Simulation summary

YB$_{6}$ (space group Pm$\bar{3}$m), V$_{Y}$ (q = 0) defect, Y-rich case, periodic cell with 28 atoms
functional: DFT (r2SCAN)
remark: doubtful
formation energy: 2.96 eV

L12 AuCu$_{3}$
functional: DFT (PBEsol)
density of states within about 0.2 eV of the Fermi energy: 0.285 states/eV per atom

tetragonal CsO$_{2}$(100) surface (space group I4/mmm), 11.2-Å-thick slab
functional: DFT (r2SCAN)
remark: doubtful: it includes the strain energy of another functional's geometry
surface energy: 0.24 J m-2

ordered In$_{0.5}$Al$_{0.5}$N(11$\bar{2}$0) surface (space group P3m1), 9.9-Å-thick slab
functional: DFT (PBEsol)
mean nearest-neighbour distance: 1.925 Å
geometric slab thickness excluding atomic radii: 8.696 Å
minimum atomic pair distance r$_{min}$: 1.816 Å

ordered SnS$_{1.5}$Se$_{0.5}$ (space group P3m1), Br$_{S}$ defect (site 2 of 3), -1% equibiaxial strain parallel to (0001), Br doping level 8.33%
functional: DFT-LDA
computed widest DOS gap near the Fermi level E$_{F}$: 0.512 eV
computed highest occupied to lowest unoccupied eigenvalue gap: 0.000 eV

LaBiO$_{3}$ (space group R3c), Sn$_{Bi}$ defect, 1-in-6 replacement
functional: PET-OMat-S (machine-learned potential)
substitution energy E$_{sub}$: 0.09 eV

rutile SnO2 (space group P42/mnm), (001) surface, 4.8 Å film
functional: SCAN
electron affinity χ: 5.73 eV
observed: SnO2 (P42/mnm): electron affinity 4.8 eV

InP
functional: HSE06@PBE
computed energy gap: 1.08 eV
observed: band gap 1.35 eV (300 K)

Sc$_{2}$InN$_{3}$ (space group P$\bar{3}$m1), S$_{N}$ defect (next to 3 In and 3 Sc), 1-in-12 replacement
functional: DFT (PBE)
computed widest DOS gap near the Fermi level E$_{F}$: 0.904 eV
computed highest occupied to lowest unoccupied eigenvalue gap: 0.000 eV

NiSePS2 (space group C2)
functional: MACE-MPA-0 (machine-learned potential)
remark: doubtful: it includes the strain energy of another functional's geometry
ΔH$_{f}$: -0.16 eV/atom

δ-Pd$_{2}$Al$_{3}$
functional: DFT-LDA
density of states within about 0.4 eV of the Fermi energy: 0.241 states/eV per atom

CsCl-type RuSi
functional: rSCAN
remark: doubtful
density of states within about 0.4 eV of the Fermi energy: 0.141 states/eV per atom